{"formula": "Cu2ZnSiSeS3(110) slab", "sg": "Cm", "case": "against: water", "xc": "r2SCAN+rVV10", "remark": "from the mean of two faces 0.3 eV apart", "semilocal IP [eV]": 5.13, "semi-local DFT electron affinity (EA) [eV]": 3.67}
{"formula": "Ti3N", "sg": "R-3c", "xc": "r2SCAN", "density ρ [g cm⁻³]": 4.76, "decomposition energy (negative if stable) [meV atom⁻¹]": 27, "E_coh per atom [eV/atom]": 5.77, "DOS at the Fermi level [per eV per atom]": 0.75}
{"formula": "Nb4GaC2(023) slab", "sg": "Cmcm", "xc": "PBEsol", "surface energy γ [J/m²]": 2.56}
{"formula": "SrBi2", "sg": "P21/m", "xc": "r2SCAN", "incompressibility [GPa]": 31}
{"formula": "NbPd2Zn", "sg": "P4/mmm", "xc": "r2SCAN", "total magnetic moment per atom [Bohr magnetons per atom]": 0.00}
{"formula": "GaSn2Bi", "sg": "R3m", "xc": "r2SCAN+rVV10", "mean atomic volume [Å3/atom]": 33.3}
{"formula": "Hg2Ru2O7", "sg": "Fd-3m", "xc": "HSE06", "theoretical smallest direct band-gap energy E_g,dir [eV]": 1.22}
{"formula": "Sc5BSe4", "sg": "I4/m", "xc": "r2SCAN", "formation enthalpy [eV/atom]": -1.63}
{"formula": "La4Ni3Sn8", "sg": "Pmm2", "xc": "r2SCAN+rVV10", "incompressibility [GPa]": 76}
{"formula": "Mg3Ag4Sn", "sg": "P4/mmm", "xc": "r2SCAN", "formation enthalpy [eV/atom]": -0.14}
{"formula": "Nd3HoZr4O14", "sg": "R-3m", "xc": "r2SCAN", "remark": "4f moments left out", "total magnetic moment per atom [Bohr magnetons per atom]": 0.00}
{"formula": "lithium gallium disulfide (LiGaS2)", "sg": "Pna21", "xc": "r2SCAN+rVV10", "total magnetic moment per atom [Bohr magnetons per atom]": 0.00}